Calculated properties

- LiAgSO$_{4}$ in I$\bar{4}$, #82, substitutional Hg on the Ag site (Hg$_\text{Ag}$), 1 in 5: r2SCAN a 5.126 Å, unit cell dimension c 7.517 Å, average bond length at the dopant site (4 nearest neighbors) 2.578 Å, relative variation of the volume per atom 2.171 %